monoclinic Al3Mg3Sc2 in Pm by r2SCAN → width of the hyperbolic region 0.00 eV, ⟨ε_2^inter⟩ (800–2500 nm) 35
LaPtAl2 in Cmcm by r2SCAN → width of the hyperbolic region 0.00 eV, ⟨ε_2^inter⟩ (800–2500 nm) 27
orthorhombic BaBiPtSb in Cmcm by r²SCAN+rVV10 → width of the hyperbolic region 0.00 eV, ⟨ε_2^inter⟩ (800–2500 nm) 28
Sr2Pt4CuGe3 in P-4m2 by r2SCAN → width of the hyperbolic region 0.00 eV, ⟨ε_2^inter⟩ (800–2500 nm) 30
Sc5Rh6Ga in Immm by r2SCAN → width of the hyperbolic region 0.00 eV, ⟨ε_2^inter⟩ (800–2500 nm) 48
NaPt5Ge2 in Immm by r2SCAN → width of the hyperbolic region 0.00 eV, ⟨ε_2^inter⟩ (800–2500 nm) 29
tetragonal PdRhTi2 in P4/mmm by r2SCAN → width of the hyperbolic region 0.00 eV, ⟨ε_2^inter⟩ (800–2500 nm) 50
rhombohedral BaNi2Rh in R-3m by r2SCAN → width of the hyperbolic region 0.00 eV, ⟨ε_2^inter⟩ (800–2500 nm) 40
tetragonal B2C2Tb in P4/mbm by r2SCAN → width of the hyperbolic region 0.13 eV, ⟨ε_2^inter⟩ (800–2500 nm) 7.5
rhombohedral Ga3In6Sn in R32 by r2SCAN → width of the hyperbolic region 0.00 eV, ⟨ε_2^inter⟩ (800–2500 nm) 93
tetragonal As4Ca2NiPd3 in P-4m2 by r2SCAN → width of the hyperbolic region 0.00 eV, ⟨ε_2^inter⟩ (800–2500 nm) 39
rhombohedral AlCaPd4Zn2 in R-3m by r2SCAN → width of the hyperbolic region 0.00 eV, ⟨ε_2^inter⟩ (800–2500 nm) 25
tetragonal InMgSrY in P4mm by r2SCAN → width of the hyperbolic region 0.00 eV, ⟨ε_2^inter⟩ (800–2500 nm) 30
Au5Al2Bi in Immm by r2SCAN → width of the hyperbolic region 0.00 eV, ⟨ε_2^inter⟩ (800–2500 nm) 45
tetragonal CaGa2Mg6 in P4/mmm by r2SCAN → width of the hyperbolic region 0.00 eV, ⟨ε_2^inter⟩ (800–2500 nm) 50
Sr3YS4 in Cmmm by r²SCAN+rVV10 → width of the hyperbolic region 0.00 eV, ⟨ε_2^inter⟩ (800–2500 nm) 0.64
tetragonal CoFeNi2 in I4/mmm by r2SCAN → width of the hyperbolic region 0.00 eV, ⟨ε_2^inter⟩ (800–2500 nm) 23
hexagonal AlCu in P6/mmm by r2SCAN → width of the hyperbolic region 0.00 eV, ⟨ε_2^inter⟩ (800–2500 nm) 33
tetragonal Ca2CuIn8 in P4/mmm by r2SCAN → width of the hyperbolic region 0.00 eV, ⟨ε_2^inter⟩ (800–2500 nm) 63
monoclinic PS2Se3Th6 in C2/m by r²SCAN+rVV10 → width of the hyperbolic region 0.00 eV, ⟨ε_2^inter⟩ (800–2500 nm) 34
tetragonal Hg5Mn2 in P4/mbm by r2SCAN → width of the hyperbolic region 0.00 eV, ⟨ε_2^inter⟩ (800–2500 nm) 55
tetragonal Ge2Pt7Sn2Y in I4/mmm by r2SCAN → width of the hyperbolic region 0.00 eV, ⟨ε_2^inter⟩ (800–2500 nm) 46
orthorhombic Mg6Pt in Cmcm by r2SCAN → width of the hyperbolic region 0.00 eV, ⟨ε_2^inter⟩ (800–2500 nm) 56
monoclinic Mg11NiSr in C2/m by r2SCAN → width of the hyperbolic region 0.00 eV, ⟨ε_2^inter⟩ (800–2500 nm) 50